Task: estimate the MACE-MPA-0 (machine-learned potential) result for NaPbIrH6 in F-43m.
Answer: volume 11.8 A^3/atom

Q: What does DFT-r2SCAN give for BaSrCu2O3 in P-1?
A: The volume is 19.8 A^3/atom.

Q: What does DFT-PBEsol give for monoclinic Be2Cu4SnGeS8 in No. 5 (remark: doubtful: it relaxed to a cell whose proportions differ from the given one's by over 8%)?
A: The volume is 17.5 A^3/atom.

Q: What does DFT-r2SCAN give for tetragonal strontium gold antimonide Sr2Au2Sb in No. 127?
A: The volume is 27.7 A^3/atom.